Simulation summary

Q: What does RPBE//PBE0-D3(BJ) give for the gas-phase reaction iPr-dad → CH3CH(CH3)NCHCHNH + CH3CHCH2 (iPr-dad: 1,4-diisopropyl-1,4-diazabutadiene) (remark: not checked against measurements)?
A: The reaction enthalpy at 298 K is 62.5 kJ/mol.

Q: What does CCSD(T)//ωB97X-D3(BJ) give for the gas-phase dissociation Ti(SiH3)Cl3 → TiCl3 + SiH3 (remark: not checked against measurements; some of this molecule's thresholds have a large triples correction)?
A: The bond dissociation energy at 0 K is 1.82 eV.

Q: What does LAK on r2SCAN geometries give for an In atom (bonded to 6 O; 3.79 Å from the defect) at interstitial H (charge -1; as H on metal; nearest metals In at 1.8 Å, In at 2.1 Å, Zn at 2.2 Å, Zn at 2.8 Å and Ga at 3.0 Å) in non-crystalline In–Ga–Zn oxide with [In]:[Ga]:[Zn] = 4:1:1 (remark: such values missed their lab check, which had only other elements; a learned potential made the glass; the structure isn't a minimum in HSE06; usually not the lowest form at this charge)?
A: The quadrupole coupling C_Q of ¹¹⁵In is 341 MHz.

Task: estimate the r2SCAN + a Boltzmann size-effect model result for Ti$_{2}$Rh in No. 139 (orientation-averaged, single crystal, diffuse surface scattering (p = 0)) (remark: not checked against measurements; its bulk resistivity comes from a calculation that missed its lab check).
Answer: square-wire resistivity at 295 K (5 nm wide) 41.8 μΩ cm, square-wire resistivity at 295 K (10 nm wide) 26.0 μΩ cm, square-wire resistivity at 295 K (20 nm wide) 18.0 μΩ cm and square-wire resistivity at 295 K (50 nm wide) 13.3 μΩ cm

Q: What does transition-state theory on optB88-vdW//r2SCAN+rVV10 give for (cyclopentadienyl)tris(dimethylamido)hafnium adsorbed on a full inhibitor layer of CF3COOH (bound by CF3COOH → C2O2F3* + ½ H2; 6.3 per nm²), less one molecule per cell, on clean Ru(0001) (surface cell area 1.57 nm², p = 10 Pa) (remark: not checked against measurements; the adsorbed precursor is ionized, so this holds only at about one per cell; with estimated vibrations)?
A: The log10 of the equilibrium fractional coverage by the intact molecule, ignoring reactions (250 °C) is -5.1.

Q: What does r2SCAN+rVV10 with PBEsol's Born charges and ε∞ give for perovskite-type SrTiO$_{3}$ with 1 Ti atom and 2 O atoms removed from a cell of 4 formula units (lowest-energy configuration found, zero stress, space group P1, pseudocubic axes a ≤ b ≤ c, single-domain response at 0 K and constant strain) (remark: this method missed its lab check; functionals disagree on whether it's polar; the cell is polar, so this may be a frozen ferroelectric's response; omits the quantum motion that keeps real SrTiO3 non-polar)?
A: The lowest principal static permittivity is 21.5, the middle principal static permittivity is 31.1 and the highest principal static permittivity is 60.0.

Q: What does PBE0-D3(BJ)//ωB97X-D3(BJ) give for the gas-phase dissociation WCl5(OiPr) → WCl5 + OiPr (remark: not checked against measurements)?
A: The bond dissociation energy at 0 K is 2.87 eV.

Task: estimate the harmonic transition-state theory on rev-vdW-DF2 result for TiHN* → TiH* + N* on TiN(100) (N/Ti-terminated) (remark: this method missed its lab check on barriers; the saddle has no imaginary mode on a rigid slab).
Answer: log10 of the forward rate constant in s⁻¹ (200 °C) -21.3, log10 of the forward rate constant in s⁻¹ (300 °C) -15.4, log10 of the forward rate constant in s⁻¹ (400 °C) -11.2 and log10 of the backward rate constant in s⁻¹ (300 °C, per site at unit coverages) 11.4

Task: estimate the detailed balance with unit sticking on optB88-vdW//rev-vdW-DF2 result for H2 adsorbed on Mo(111) (remark: the same calculation in rev-vdW-DF2 missed its lab check on binding energies).
Answer: log10 of the desorption rate constant in s⁻¹ (200 °C) 12.8, log10 of the desorption rate constant in s⁻¹ (300 °C) 13.0 and log10 of the desorption rate constant in s⁻¹ (400 °C) 13.2

Q: What does rev-vdW-DF2 give for Cl loss from TaCl$_{3}$* to give TaCl$_{2}$* and Cl* on the N-terminated (10$\bar{1}$1) facet of epsilon-TaN (remark: this method missed its lab check)?
A: The activation barrier from the adsorbed reactant is 0.24 eV and the energy of the transition state relative to the gas-phase reactant is -5.44 eV.

Q: What does PBE0-D3(BJ) on r2SCAN+rVV10 geometries give for the reaction Si-H + NH3 → Si-NH2 + H2 of one molecule with one Si-H bond in amorphous Si$_{40}$C$_{44}$H$_{60}$ (SiC:H, [H] = 42 at.%) (attack at Si bearing 1 H and 3 C, leaving H attached to 1 Si, at one 1.49 Å bond selected for a low-energy TS) (remark: barely checked against measurements; the glass is a bond-switching model; probably about 0.2 eV too low, to judge by coupled cluster on molecules; the highest of 2 saddles)?
A: The transition-state energy (relative to the free gas and the empty glass) is 1.03 eV and the activation barrier (from the molecule's lowest state beside the bond) is 1.40 eV.

Q: What does PBEsol with a finer k-mesh on r2SCAN+rVV10 geometries give for a short-circuited V(110)/ZrO$_{2}$(001)/V(110) capacitor with a polar Pca2_1 film (8 cation layers thick, bcc V strained to match the film, single domain with abrupt interfaces, polarization relative to cubic fluorite) (remark: the same calculation in HSE06 missed its lab check; a band edge is near the Fermi level in r2SCAN+rVV10, so carriers may spill into the film)?
A: The electron barrier (interface that the polarization points away from) is 0.73 eV, the electron barrier (interface that the polarization points toward) is 0.23 eV, the hole barrier (interface that the polarization points away from) is 3.12 eV and the hole barrier (interface that the polarization points toward) is 3.62 eV.

Task: estimate the HSE06 ΔSCF on r2SCAN+rVV10 geometries result for a Si atom (in H8NSi3; bonded to 2 H and N, and to O of the surface) of reacted trisilylamine (split into H8NSi3 (on O and Zn) and H (on Ga)) on clean amorphous InGaZnO$_{4}$ surface (0.86 nm⁻² coverage) (remark: its lab check passed, but had no case like this; one small patch, and a learned potential made the glass; other products may be lower).
Answer: core-level Si 2p3/2 binding energy (from the vacuum level of the adsorbate-free surface, calibrated to one measured line) 107.76 eV

Q: What does ωB97M-V//ωB97X-D3(BJ) give for gaseous CrF4⁻ (anion of: chromium tetrafluoride)?
A: The ground-state spin multiplicity is 4.

Task: estimate the CCSD(T)//ωB97X-D3(BJ) result for the dipolar dissociation (DD) channel e⁻ + FeI(CO)$_{2}$ → I⁻ + [Fe(CO)$_{2}$]⁺ + e⁻ (gas phase) (remark: not checked against measurements).
Answer: thermochemical threshold energy at 0 K 6.51 eV

Task: estimate the PBEsol + defect scattering theory result for P on Mo's site in Mo3Si in Pm-3n (remark: not checked against measurements).
Answer: residual resistivity in the dilute limit 15.1 μΩ cm per at.%

Task: estimate the DD-RSH-CAM result for interstitial N in cubic Y2O3 in Ia-3 (remark: a lower state may be missing; a further charge may be stable; this method missed its lab check).
Answer: highest stable charge 3 e

Task: estimate the scalar-relativistic r2SCAN result for an isolated pair of neutral Ru atoms (lowest electronic state found, classical scattering by the repulsive part of the potential, Ru striking Ru at rest, by laboratory energy) (remark: not checked against measurements).
Answer: nuclear stopping cross section (at 200 eV) 441 eV Å², nuclear stopping cross section (at 600 eV) 898 eV Å², nuclear stopping cross section (at 2000 eV) 1780 eV Å² and nuclear stopping cross section (at 6000 eV) 2900 eV Å²

Q: What does RPBE//r2SCAN+rVV10 give for the reaction SiH4(g) → SiH3* + H* (dissociative adsorption) at the two atoms of one dimer (bare Si and bare Si) on clean Si(001)-(2×1) with a single subsurface Ga dopant atom just under the site (2.36 nm² supercell) (remark: r2SCAN+rVV10 missed its lab check on barriers)?
A: The activation barrier (from the adsorbed state) is 0.35 eV, the transition-state energy (relative to the separated reactants) is 0.37 eV and the reverse barrier is 2.02 eV.

Task: estimate the transition-state theory on HSE06-D3(BJ)//r2SCAN+rVV10 result for the reaction [C4H11O3P]* + Ru(tmm)(CO)3 → [C4H11O3P]Ru(tmm)(CO)2* + CO (Ru(tmm)(CO)3 = tricarbonyl(trimethylenemethane)ruthenium) at a full inhibitor layer of butylphosphonic acid (bound by BuPO3H2 + OH* → PC4H10O3* + H2O; 3.3 per nm²) on amorphous HfO$_{2}$ with 6.7 OH/nm² (surface cell area 1.19 nm², p = 10 Pa) (remark: not checked against measurements; one patch of a glass that a learned potential made; with estimated vibrations).
Answer: log10 of the net rate per site in s⁻¹, ignoring competing reactions (150 °C) -22.1, log10 of the net rate per site in s⁻¹, ignoring competing reactions (250 °C) -17.9 and log10 of the net rate per site in s⁻¹, ignoring competing reactions (350 °C) -15.1

Task: estimate the scalar-relativistic ωB97M-V result for a pair of neutral As and Hf atoms in vacuum (lowest state found, E(AB) − E(A) − E(B)) (remark: not checked against measurements).
Answer: interaction energy (0.35 Å apart) 8229.6 eV, interaction energy (0.4 Å apart) 5567.5 eV, interaction energy (0.45 Å apart) 3905.7 eV, interaction energy (0.5 Å apart) 2810.2 eV, interaction energy (0.6 Å apart) 1494.3 eV and interaction energy (0.7 Å apart) 820.3 eV

Task: estimate the CCSD(T)//ωB97X-D3(BJ) result for the gas-phase reaction e + CHBrI → CHBr + I⁺ + 2e (remark: not checked against measurements; a ground state's spin is unsure; spin-contaminated).
Answer: thermochemical threshold energy at 0 K 12.61 eV

Task: estimate the detailed balance with unit sticking on RPBE//rev-vdW-DF2 result for NiCp(NO) adsorbed on Ni-terminated δ-Ni2Si(100) (axes b < a < c) (remark: the same calculation in rev-vdW-DF2 missed its lab check on binding energies).
Answer: log10 of the desorption rate constant in s⁻¹ (200 °C) 3.6, log10 of the desorption rate constant in s⁻¹ (300 °C) 6.0 and log10 of the desorption rate constant in s⁻¹ (400 °C) 7.7

Task: estimate the LAK + Landauer transport result for F at the Σ11 (113)[1-10] symmetric tilt grain boundary in fcc Rh (substituting for Rh, 1.19 solute atoms per nm²) (remark: the same calculation in r2SCAN missed its lab check on pure metals' clean boundaries; may not be converged).
Answer: specific resistance added to the clean boundary's 0.055 fΩ m², specific resistance 0.241 fΩ m², mean electron reflection probability 36.4 % and Landauer conductance per area 1.513 ×10¹⁵ S/m²

Q: What does DD-r2SCAN give for ruthenium substituting for tin (Ru$_{\mathrm{Sn}}$) in rutile SnO$_{2}$ (most stable configuration of each charge state) (remark: the supercell may bias an open shell's anisotropy; not checked against measurements)?
A: The lowest principal value of the elastic dipole (positive if it expands the crystal) (charge 0) is -6.3 eV, the middle principal value of the elastic dipole (positive if it expands the crystal) (charge 0) is -5.9 eV and the highest principal value of the elastic dipole (positive if it expands the crystal) (charge 0) is -4.7 eV.

Q: What does r2SCAN+rVV10 give for gaseous AlF2(OCH3)?
A: The dimerisation energy (per dimer, negative if bound) is -3.26 eV.

Task: estimate the r2SCAN+rVV10 result for the band of the O-H stretch of OH bonded to Si (2 modes per cell) at the reacting site before the step Hf-O-H* + ZrCl4 → Hf-O-ZrCl3* + HCl (earlier: HfCl4 binds at O-H and loses Cl as HCl, then H2O replaces the grafted group's Cl with OH, releasing HCl (three times)) on α-cristobalite SiO$_{2}$(101) with a single-silanol density of 4.9 nm⁻² (1.6 nm² surface cell) (remark: such values missed their lab check in r2SCAN+rVV10).
Answer: harmonic wavenumber (intensity-weighted mean) 3784 cm-1, anharmonic wavenumber (Morse estimate) 3595 cm-1 and harmonic wavenumber with D in place of H 2756 cm-1

Q: What does ωB97M-V//ωB97X-D3(BJ) give for gaseous (CF3)2CFCO (remark: not checked against measurements)?
A: The adiabatic electron affinity (the anion is in loosely held pieces) is 2.65 eV.

Task: estimate the LC-ωPBE-D3(BJ)/SMD//B3LYP-D4 result for the aqueous reaction CH6O6Si4 (SMILES C[Si]12O[SiH]3O[SiH](O[SiH](O3)O1)O2) + H2O → CH8O7Si4 (SMILES C[Si]1(O)O[SiH]2O[SiH](O)O[SiH](O2)O1) (undissociated molecules at 1 mol/L in pure water, no explicit solvent) (remark: checked against only a few measurements).
Answer: Gibbs energy of reaction at 25 °C -39.4 kJ/mol

Q: What does ωB97X-D3(BJ) give for gaseous IrO2I⁻ (doublet, anion of: iododioxoiridium)?
A: The harmonic wavenumber (mode 1 of 6 in ascending order) is 127 cm-1, the harmonic wavenumber (mode 2 of 6 in ascending order) is 146 cm-1, the harmonic wavenumber (mode 3 of 6 in ascending order) is 193 cm-1, the harmonic wavenumber (mode 4 of 6 in ascending order) is 277 cm-1, the harmonic wavenumber (mode 5 of 6 in ascending order) is 904 cm-1 and the harmonic wavenumber (mode 6 of 6 in ascending order) is 987 cm-1.

Q: What does LAK + defect scattering theory give for interstitial chlorine (Cl$_{\mathrm{i}}$) in PtSi in No. 62 (remark: not checked against measurements; the crystal distorts easily, so it may depend on the cell; a host atom left its site as it relaxed)?
A: The residual resistivity in the dilute limit (averaged over directions) is 48.5 μΩ cm per at.%.

Task: estimate the B2GP-PLYP-D3(BJ)//ωB97X-D3(BJ) result for the gas-phase dissociative ionization e⁻ + AlCl3(NH3) → AlCl2(NH3)⁺ + Cl + 2 e⁻ (remark: not checked against measurements).
Answer: thermochemical threshold energy at 0 K 11.40 eV